Computed values

Crystal & Case & Theory & Remark & Result \\
\hline
formation of [La(OH)$_4$(H$_2$O)$_2$]⁻ from [La(OH)$_3$(H$_2$O)$_5$] in aqueous solution with release of 2 H$_2$O and one H⁺ & - & ωB97M-V/SMD//B3LYP-D4 with 12 explicit outer waters & this method missed its lab check; the method's mean absolute error on like measurements is 1.6 log units & negative base-10 logarithm of the acid dissociation constant at 25 °C 14.7; standard Gibbs free energy of reaction at 25 °C 84.1 kJ mol⁻¹ \\
formation of the [TaF$_2$(OH)$_4$]⁻ anion by H⁺ release from aqueous [TaF$_2$(OH)$_3$(H$_2$O)] & - & r2SCAN-D4/SMD//B3LYP-D4 with 12 explicit outer waters & the same calculation in ωB97M-V/SMD missed its lab check; the method's mean absolute error on like measurements is 2.6 log units & negative base-10 logarithm of the acid dissociation constant at 25 °C 4.3 \\
ionization equilibrium C$_4$H$_7$NO$_4$ ⇌ H⁺ + C$_4$H$_6$NO$_4$⁻ (aqueous) & ligand, in any protonation state: L-aspartate & ωB97M-V/SMD//B3LYP-D4 with no outer waters and a literature proton hydration energy & this method missed its lab check; the method's mean absolute error on like measurements is 3.0 log units & negative base-10 logarithm of the acid dissociation constant at 25 °C 4.7; standard Gibbs free energy of reaction at 25 °C 27.0 kJ mol⁻¹ \\
formation of [Bi(H$_2$PO$_4$)(OH)(H$_2$O)$_4$]⁺(aq) from [Bi(H$_2$PO$_4$)(H$_2$O)$_7$]²⁺(aq) with release of H⁺ and 2 H$_2$O into solution & ligand, in any protonation state: phosphate & ωB97M-V/SMD//B3LYP-D4 with no outer waters and a literature proton hydration energy & this method missed its lab check; the method's mean absolute error on like measurements is 4.1 log units & negative base-10 logarithm of the acid dissociation constant at 25 °C -4.4; standard Gibbs free energy of reaction at 25 °C -24.9 kJ mol⁻¹ \\